DFT results

NiAs-type PtPb; LDA; shear modulus 38 GPa; Young's modulus 103 GPa
TiV2N3 (C2/m); r2SCAN; shear modulus 185 GPa; Young's modulus 452 GPa
Mg2HfTi2CN4 (R3m); LDA; shear modulus 166 GPa; Young's modulus 400 GPa
Li13Zn11N12 (P1); r2SCAN; shear modulus 86 GPa; Young's modulus 208 GPa
Ba3C11O2 (C2/m); r2SCAN; shear modulus 49 GPa; Young's modulus 123 GPa
Re2P (Pnma); r2SCAN; shear modulus 198 GPa; Young's modulus 491 GPa
Hf3NbN4 (I4/mmm); PBEsol; shear modulus 162 GPa; Young's modulus 411 GPa
Ga2Ge2O7 (P2/m); r2SCAN; shear modulus 101 GPa; Young's modulus 258 GPa